Crystal, Space group, System, Functional, Remark, (2+/3+) CTL above the VBM [eV], (2+/3+) CTL below the CBM [eV]
monoclinic HfO2, P21/c, "Tc on Hf's site, net spin 0 μB at charge +3 and 1 μB at charge +2", DFT-r2SCAN, the host itself traps this carrier about as well; this method missed its lab check, 0.04, 4.55